First-principles data

rutile TiO2 (#136), Cr at the Ti position, charge -1, spin 3/2, about D2h symmetry, nucleus: Cr with 6 O at 1.98 to 2.00 Å, part of the defect and with the most spin
functional: PBEsol on HSE06 geometries
remark: transition-metal guests' couplings missed their lab check; the orbital term is left out, and may be large
isotropic component of the chromium-53 hyperfine tensor: 25.9 MHz
anisotropic hyperfine constant b of ⁵³Cr (A∥ = a + 2b): 0.91 MHz